DFT results

We ran DFT (PBEsol) on hydrogen in an interstitial position in 2H-MoS2 (P63/mmc) (2H, expt. lattice constants, q = -1, Cs defect symmetry) and found that its bond length r(H–S) in the defect centre is 1.494 Å.
We ran RPBE on hydrogen in an interstitial position in 2H-WS2 (2H, expt. lattice constants, q = 0, Cs defect symmetry) and found that its bond length r(H–S) in the defect centre is 1.444 Å.
When sulfur at the oxygen position next to hydrogen in an interstitial position in alpha-quartz SiO2 (C1 geometry, q = +1) is calculated with r2SCAN meta-GGA, the bond length r(H–S) in the defect centre is 1.365 Å and the net integrated spin magnetization is 0 Bohr magnetons.